{"compound": "cubic perovskite PbHfO3", "system": "at 4 GPa, starting from Pmmm", "method": "WC", "H − H(Pm-3m) [meV/atom]": 0.00}